DFT results

At the HISS + transition-state theory with r2SCAN prefactors level, vacant O site in low-density amorphous InGaZnO₄ (mass density 5.24 g/cm³) (number of atoms: 168, sample index: 4) (remark: a learned potential made the glass; not checked against measurements) shows a log10(D [cm²/s]) (q = +2, T = 100 °C) of -28.3, a log10(D [cm²/s]) (q = +2, T = 200 °C) of -22.8, a log10(D [cm²/s]) (q = +2, T = 300 °C) of -19.2 and a log10(D [cm²/s]) (q = +2, T = 400 °C) of -16.7.